Calculated properties

| Compound | Space group | System | Functional | Remark | Result |
|---|---|---|---|---|---|
| orthorhombic La2RhCuGe4 | Amm2 | - | r2SCAN | doubtful: it includes the strain energy of another functional's geometry | formation energy per atom -0.82 eV per atom |
| tetragonal Ca2ScTaO6 | P4/mmm | - | PBEsol | - | volume 12.8 Å^3/atom |
| Sc5Sb4Te | I4/m | - | WC | - | formation energy per atom -1.07 eV per atom |
| monoclinic MnGeSe4 | C2/m | spins alternating (110) planes | rVV10 | - | DOS near EF (about ±0.4 eV) 0.497 states/eV per atom; maximum local spin moment 2.679 Bohr magnetons; total energy relative to the ferromagnetically initialized calculation 78.94 meV per Mn atom |
| trigonal CaEu2Al6Ge6 | P-31m | -4.5% biaxial strain in the (0001) plane | MACE-MPA-0 (machine-learned potential) | - | volume 21.3 Å^3/atom |
| trigonal SnPt3Te8 | P-3m1 | +2% biaxial strain in the (0001) plane | LDA | - | DOS near EF (about ±0.4 eV) 0.404 states/eV per atom |
| tetragonal Co2PdSi2 | P4/mbm | +1.2% biaxial strain in the (100) plane | PBEsol | - | DOS near EF (about ±0.2 eV) 0.558 states/eV per atom; energy difference ΔE with respect to the unstrained lattice 3.867 meV/atom; mean in-plane stress σ∥ (positive = tensile) 4.407 GPa |
| cubic Ir7Ge | Fm-3m | - | LAK | - | DOS near EF (about ±0.2 eV) 0.636 states/eV per atom |
| tetragonal Ba2Ca2SbBiS | I4mm | - | SOGGA | - | effective mass of electrons 0.14 m_e |
| tetragonal Sr2SiO4 (distrontium silicate) | I4/mmm | - | r2SCAN | - | hole conductivity effective mass (directional harmonic mean) 1.116 m_e |
| trigonal Co2Ga2Se5 | P-3m1 | at 3 GPa | optB88-vdW | - | net magnetization 0.22 μB per atom |
| monoclinic Hf3PtS4Te4 | P2/m | - | r²SCAN+rVV10 | - | formation energy per atom -1.02 eV per atom |